First-principles data

crystal  space group  method  atomic volume [A^3/atom]
scheelite-type PuGeO$_{4}$  -  r2SCAN+rVV10  11.8
Na11Sb3S16  P1  r2SCAN  25.2
Co2ScAl3O8  P21  r2SCAN+U  10.0
Zr$_{4}$Ni$_{5}$Sn$_{4}$  P$\bar{4}$3m  r2SCAN  18.0
ScGe$_{5}$Nb$_{18}$S$_{36}$  P321  r2SCAN  19.8
Ta$_{3}$SiB$_{4}$  Pmmm  PBEsol  10.5
La$_{2}$Ga$_{4}$O$_{9}$  Pnma  r2SCANh  12.9
LuTh3C4  Cm  r2SCAN  19.5